Calculated properties

Within r2SCAN+D3(BJ), Pt<sub>2</sub>Ta<sub>2</sub>SSe<sub>7</sub> (P3m1, No. 156) is found to have a formation energy of -0.68 eV/atom.
Within DFT-PBEsol, chalcopyrite silver indium sulfide is found to have a formation energy of -0.44 eV/atom.
Within hybrid DFT (HSE06), IrCo<sub>5</sub> (P-62m, No. 189) (under +3.6% shear between [1-100] and [0001]) (remark: doubtful: the cell isn't fully relaxed) is found to have a D(E) averaged from about 0.2 eV below to about 0.2 eV above E<sub>F</sub> of 0.302 states/eV per atom, a spin polarization near E<sub>F</sub> of -16.75 %, a maximum atom-resolved spin moment of 2.220 Bohr magnetons, a strain energy of -14.32 meV atom⁻¹ and a shear stress of 0.742 GPa.
Within hybrid DFT (HSE06), silicon monoselenide (SiSe) (Cm, No. 8) (keeping the SiTe lattice) (remark: doubtful) is found to have a theoretical energy gap of 0.63 eV.
Within DFT (r2SCAN), CaY<sub>3</sub>Al<sub>8</sub> (R3m, No. 160) (-2% biaxial strain parallel to (0001)) is found to have a D(E) averaged from about 0.4 eV below to about 0.4 eV above E<sub>F</sub> of 0.495 states/eV per atom, a strain energy of 8.811 meV atom⁻¹ and a mean biaxial stress (tension positive) of -3.611 GPa.
PbSnBi<sub>2</sub> (Fm-3m, No. 225) was studied in hybrid DFT (HSE06) (remark: doubtful: it includes the strain energy of another functional's geometry), where its formation energy equals 0.16 eV/atom.
Within vdW-DF-cx, Y<sub>4</sub>S<sub>3</sub>O<sub>4</sub> (Amm2, No. 38) (P = 3 GPa) is found to have an average electron effective mass of 0.37 m_0.
Within hybrid DFT (HSE06), InGa4AlP6 (Pmm2) (+3% uniaxial strain along [001]) is found to have a lattice parameter a of 3.872 Å, a lattice parameter b of 3.874 Å, a c-axis lattice parameter of 17.15 Å, a ρ<sub>calc</sub> of 3.915 g/cm³, an average nearest-neighbor distance ⟨d<sub>NN</sub>⟩ of 2.394 Å and a d<sub>min</sub>(P–first shell) of 2.375 Å.